First-principles data

formula  case  theory  remark  activation barrier for the reverse reaction, starting from the adsorbed products [eV]
hydroxylated α-cristobalite SiO2(101) (single silanols, 4.9 OH/nm²)  reaction Al-O-H* + SiMe3(NMe2) → Al-O-SiMe3* + HNMe2 (next cycle's ligand exchange; following O-H* + AlMe3 → O-AlMe2* + CH4 and then O-AlMe2* + H2O → O-AlMe(OH)* + CH4 and then O-AlMe(OH)* + H2O → O-Al(OH)2* + CH4; the grafted Al is bonded to one O and one OH of the surface), 1.63 nm² cell  rev-vdW-DF2//r2SCAN+rVV10  r2SCAN+rVV10 missed its lab check on barriers; a higher saddle may lie on the way; the barrier may be largely the molecule's release from another site; the saddle covers only a later part of the step; the saddle covers only part of the step; the starting surface has a lower form  0.98